Relaxed structures from a DFT study of the aqueous oxidation of the Si-Ge bond of Si(GeH3)(OH)F-GeH3 (a cluster model of SiGe) by HO2⁻; 3 further explicit waters, multistep oxidation

They can include metastable forms and fragments. Learned potentials proposed many of the starting structures.

The reactants' complex (1 F, 2 Ge, 14 H, 6 O and 1 Si atoms, charge -1, singlet), relaxed in B3LYP-D4 in a continuum of water:
24
pbc="F F F"
O 0.268 -0.593 0.985
Si 0.446 0.985 0.81
F 0.446 1.71 2.298
Ge 2.595 1.526 -0.124
Ge -1.374 2.055 -0.344
O 0.184 -1.073 -2.17
O 0.659 -2.018 -1.186
O -2.158 -1.65 0.987
O 2.35 -1.849 2.168
O -2.468 -1.317 -1.692
H -0.807 -1.143 -2.071
H 3.72 0.755 0.607
H 2.668 1.136 -1.617
H 2.93 3.033 -0.028
H -1.314 1.801 -1.866
H -1.341 3.588 -0.14
H -2.749 1.555 0.156
H 0.558 -1.494 -0.329
H -1.249 -1.232 1.056
H -2.738 -1.09 1.524
H 3.12 -1.414 1.772
H 1.573 -1.394 1.745
H -2.438 -1.422 -0.705
H -2.883 -0.453 -1.837

The products' complex (1 F, 2 Ge, 14 H, 6 O and 1 Si atoms, charge -1, singlet), relaxed in B3LYP-D4 in a continuum of water:
24
pbc="F F F"
O 1.649 0.258 -0.459
Si 0.32 0.957 -0.95
F 0.508 1.558 -2.474
Ge -0.322 2.844 0.368
Ge -2.689 0.125 -1.645
O -0.058 -1.581 2.677
O -0.959 -0.075 -1.082
O 2.212 -2.305 -0.647
O 2.057 0.194 2.157
O -0.456 -2.57 0.068
H 1.92 0.256 1.163
H -0.569 2.441 1.839
H -1.628 3.499 -0.143
H 0.762 3.946 0.378
H -3.503 0.519 -0.405
H -2.691 1.221 -2.72
H -3.066 -1.256 -2.191
H 2.405 -2.516 -1.572
H 2.026 -1.315 -0.634
H -0.714 -1.717 -0.345
H 0.682 -0.948 2.538
H 1.849 1.08 2.49
H -0.224 -1.959 1.784
H 0.49 -2.655 -0.193

An intermediate (1 F, 2 Ge, 14 H, 6 O and 1 Si atoms, charge -1, singlet), relaxed in B3LYP-D4 in a continuum of water:
24
pbc="F F F"
O 0.5 0.771 1.726
Si -0.852 1.094 0.779
F -1.054 2.623 1.61
Ge -0.648 2.367 -1.269
Ge -2.975 0.329 1.632
O -0.667 -0.374 -0.3
O -0.843 -1.654 0.389
O 3.197 -1.716 -1.055
O 0.928 -1.038 -2.371
O 1.741 -1.701 1.222
H 0.973 -0.067 1.543
H 0.489 3.419 -1.15
H -0.381 1.61 -2.595
H -1.936 3.197 -1.523
H -2.857 -0.409 2.995
H -3.965 1.496 1.904
H -3.74 -0.646 0.7
H 0.075 -1.836 0.713
H 3.828 -0.981 -1.083
H 2.43 -1.422 -1.614
H 0.336 -0.741 -1.629
H 0.964 -0.278 -2.971
H 2.094 -2.295 1.901
H 2.361 -1.748 0.447

An intermediate (1 F, 2 Ge, 14 H, 6 O and 1 Si atoms, charge -1, singlet), relaxed in B3LYP-D4 in a continuum of water:
24
pbc="F F F"
O -1.874 1.08 2.2
Si -0.83 0.558 0.979
F -2.039 -0.752 0.599
Ge 0.755 2.373 1.598
Ge -1.117 1.258 -1.318
O -0.12 -3.094 -0.063
O -1.495 -3.094 -0.501
O 0.338 -0.624 1.292
O 2.578 -0.392 -0.306
O 1.16 -1.902 -2.092
H -2.703 0.578 2.244
H 0.165 3.814 1.455
H 1.313 2.367 3.06
H 2.053 2.448 0.729
H -2.451 2.023 -1.536
H -0.004 2.221 -1.808
H -1.146 0.087 -2.34
H -1.818 -2.231 -0.139
H 1.842 -0.417 0.352
H 0.11 -1.531 0.99
H 2.706 0.553 -0.485
H 1.719 -1.29 -1.551
H 0.36 -2.706 -0.855
H 0.496 -1.326 -2.505

An intermediate (1 F, 2 Ge, 14 H, 6 O and 1 Si atoms, charge -1, singlet), relaxed in B3LYP-D4 in a continuum of water:
24
pbc="F F F"
O 1.292 -1.216 -0.479
Si 1.769 0.066 -1.371
F 3.395 0.083 -1.412
Ge 0.938 -0.219 -3.579
Ge -1.637 0.923 2.854
O -1.124 2.131 -0.13
O -2.042 1.37 -0.94
O 1.413 1.495 -0.676
O -1.512 -1.176 -0.216
O 1.401 -1.139 2.159
H 1.394 -1.207 0.521
H 1.38 0.954 -4.474
H 1.46 -1.533 -4.193
H -0.601 -0.266 -3.55
H -2.912 0.582 3.75
H -1.244 -0.63 2.631
H -0.639 1.113 4.085
H -1.565 -1.08 0.753
H -0.556 -1.323 -0.38
H -1.815 0.42 -0.723
H 1.633 -1.983 2.576
H 0.462 1.718 -0.472
H -1.367 1.882 0.829
H 0.478 -0.966 2.437
